First-principles data

Crystal & Space group & Case & Functional & Remark & Isotropic ¹⁷⁷Hf hyperfine coupling a [MHz] & Axial ¹⁷⁷Hf hyperfine coupling b (A∥ = a + 2b) [MHz] \\
\hline
polar orthorhombic HfO$_2$ & No. 29 & pair made of a strontium substitutional on hafnium and a tantalum substitutional on hafnium, charge -2, spin 1/2, about C1 symmetry, nucleus: Hf with 7 O at 1.95 to 2.28 Å, 3.96 Å from the atom with the most spin & HSE06 hybrid DFT & hardly checked against measurements for such a metal; the electron may be partly the host's own; the isotropic part lacks core polarization & 6.53 & 0.50 \\